{"formula": "Ga3PSb2", "sg": "Imm2, #44", "xc": "DFT-PBEsol", "elastic Debye temperature [K]": 296.5}
{"formula": "NbS2", "case": "sheet, +1% biaxial strain in its plane", "xc": "DFT (r2SCAN)", "work function [eV]": 6.25}
{"formula": "Hf4Ti3N7", "sg": "R-3m", "case": "+4.5% uniaxial strain along [0001], other dimensions held", "xc": "DFT (r2SCAN)", "mean distance to the nearest neighbour [Å]": 2.227, "shortest distance from Hf to its first shell of neighbours [Å]": 2.248, "longest distance from Hf to its first shell of neighbours [Å]": 2.286}
{"formula": "HfTaMoC3", "sg": "C2/c", "xc": "DFT-PBE", "density [g/cm³]": 12.00, "mean distance to the nearest neighbour [Å]": 2.219, "lattice constant a [Å]": 5.510, "lattice constant b [Å]": 9.522, "lattice constant c [Å]": 5.499, "β of the conventional cell [°]": 109.5}
{"formula": "ordered Sn0.5Ge0.5O2", "sg": "P21/c, #14", "case": "-1.6% biaxial strain in the (001) plane", "xc": "rigid-ion Morse (force field)", "lowest optical phonon at the zone centre (negative if imaginary) [cm⁻¹]": 87.00}
{"formula": "AgPtMo3W3", "sg": "Pmmm, #47", "xc": "PET-MAD-S 1.6 (machine-learned potential)", "shear modulus (Hill average) [GPa]": 78.75, "Young's modulus (Hill average) [GPa]": 212.1, "Poisson's ratio (Hill average)": 0.347, "longitudinal speed of sound in a polycrystal [km/s]": 4.704, "transverse speed of sound in a polycrystal [km/s]": 2.279, "elastic Debye temperature [K]": 304.9}
{"formula": "CoCrB2", "sg": "Pmn21, #31", "xc": "DFT-PBEsol", "formation energy [eV/atom]": -0.45}
{"formula": "dinickel germanide", "sg": "Pnma, #62", "case": "-3% biaxial strain in the (100) plane", "xc": "DFT (r2SCAN)", "computed band gap [eV]": 0.00}
{"formula": "Ga2Se2Te", "sg": "R-3m", "xc": "r2SCAN+rVV10", "density of states within about 0.2 eV of the Fermi level [states/eV per atom]": 0.267}
{"formula": "GaAl2P3", "sg": "P3m1", "case": "on the lattice of GaAl2As3", "xc": "HSE06@PBE", "computed band gap [eV]": 2.24}
{"formula": "ordered WS0.5Se1.5", "sg": "P3m1, #156", "xc": "GW (G₀W₀@PBE)", "remark": "doubtful", "computed band gap [eV]": 1.52}
{"formula": "TiCsF3", "sg": "Pm-3m, #221", "xc": "DFT (r2SCAN)", "volume [Å³/atom]": 16.1}